Ag$_3$PS$_4$ (Pmn2$_1$), Ag-site Pd
functional: the study of a defect (r2SCAN, against HSE06's band edges)
energy of formation of the defect with the Fermi energy at the gap centre, in the growth limit that favours it: 1.01 eV

CdBeGe$_2$As$_4$ (I$\bar{4}$), interstitial Pd
functional: the study of a defect (r2SCAN, against HSE06's band edges)
energy of formation of the defect with the Fermi energy at the gap centre, in the growth limit that favours it: 1.70 eV
interstitial formation energy at mid-gap (elemental reference): 0.96 eV